With r²SCAN, we obtain for orthorhombic Ni5GaAs2 [Immm, No. 71] a mean Bader charge (Ni) of -0.02 e, a mean Bader charge (Ga) of 0.38 e and a mean Bader charge (As) of -0.14 e. With r²SCAN+U, we obtain for triclinic MgIn2VO6 [P1, No. 1] a mean Bader charge (Mg) of 1.76 e, a mean Bader charge (In) of 1.96 e, a mean Bader charge (V) of 2.23 e and a mean Bader charge (O) of -1.32 e.